Simulation summary

compound & case & functional & remark & quadrupole coupling C_Q of ⁶⁷Zn [MHz] & field-gradient asymmetry η \\
\hline
amorphous InGaZnO4 & Zn atom (bonded to 4 O; 2.75 Å from the defect) at interstitial H (charge -1; as a hydroxyl; nearest metals Ga at 2.4 Å, In at 2.6 Å, Ga at 2.7 Å, Zn at 2.8 Å and In at 3.3 Å) & DFT (r2SCAN) & such values missed their lab check; a learned potential made the glass; it may ionize in a larger cell; metals trap two of the electrons, and in HSE06 such forms are almost never as stable as charge +1 & 22.6 & 0.80 \\